Computed values

Q: What does transition-state theory on optB88-vdW//r²SCAN+rVV10 give for the reaction [C4H9O3P]H* + HfCp2Me2 → [C4H9O3P]Hf(C5H5)2Me* + CH4 (HfCp2Me2 = bis(cyclopentadienyl)dimethylhafnium) at a full inhibitor layer of butylphosphonic acid (bound by BuPO3H2 + OH* → PC4H10O3* + H2O; 3.4 per nm²), less one molecule per cell, on a-SiO2 with an OH site density of 4.1 sites/nm² (supercell area 1.45 nm², p_gas = 10 Pa) (remark: not checked against measurements; one patch of a glass that a learned potential made; the slab has a lower form; with estimated vibrations)?
A: The log10 of the net rate per site in s⁻¹ at 150 °C, for this reaction in the absence of competing ones is 3.1, the log10 of the net rate per site in s⁻¹ at 250 °C, for this reaction in the absence of competing ones is 2.1 and the log10 of the net rate per site in s⁻¹ at 350 °C, for this reaction in the absence of competing ones is 1.4.